First-principles data

[r2SCAN] interstitial H in amorphous In-Zn oxide (In:Zn = 1:3), 153-atom sample no. 3, Fermi level at the conduction band minimum, against ½H2 (remark: a learned potential made the glass; not checked against measurements; the trap may ionise in a larger cell): energy of formation at the most favourable site as a hydroxyl group with two neighbouring trapped electrons (charge -1) = 0.89 eV